Within GAM, Hf incorporated on the Nb sublattice in palmierite-type Nb2Ba3O8 (1-in-4 replacement) is found to have a net spin magnetisation per cell of 1 μ_B and a largest on-site spin moment of 0.265 μ_B.
Within r2SCAN, a neutral Rh interstitial in RhSrO6I (space group P312) (27-site supercell) is found to have a net spin magnetisation per cell of 1 μ_B and a largest on-site spin moment of 0.095 μ_B.
Within BEEF-vdW, neutral Ar at an interstitial site in MnCa2Br6 (space group P-31m) (27-site supercell) is found to have a net spin magnetisation per cell of 15 μ_B and a largest on-site spin moment of 4.442 μ_B.
Within HSE06, a neutral Cu-site vacancy in a sheet of copper aluminum telluride (36-site supercell) (remark: doubtful) is found to have a net spin magnetisation per cell of 1 μ_B.